Simulation summary

[r2SCAN+rVV10] HfCp2Cl2 adsorbed on bare Cu(111), undissociated, 1.14 molecules/nm²: shortest Cl_ads–Cu_surf bond distance = 2.49 Å, largest Hf-Cl bond length change upon adsorption = 0.070 Å, largest Hf-C bond length change upon adsorption = -0.019 Å